First-principles data

PET-OMAD-S (machine-learned potential) gives Li2BaSrP2 (space group Imm2) a formation energy per atom of -0.96 eV atom⁻¹.

RPA@r²SCAN predicts that AgAlSe2 (space group P3m1) has a formation energy per atom of -0.71 eV atom⁻¹.

TM predicts that Ni$_{2}$CuAl$_{3}$ (space group P$\bar{3}$m1) has a formation energy per atom of -0.51 eV atom⁻¹.

DFT-HSE06 predicts that Sr$_{2}$MgCu (space group P4mm) has a formation energy per atom of 0.04 eV atom⁻¹.